Calculated properties

formula & system & functional & remark & enthalpy at 298 K relative to the separated reactants [kJ/mol] \\
\hline
entrance-channel complex of the gas-phase CoCl$_2$ + HCl → CoHCl$_3$ oxidative addition & quartet & PBE0-D3(BJ)//ωB97X-D3(BJ) & not checked against measurements & -36.0 \\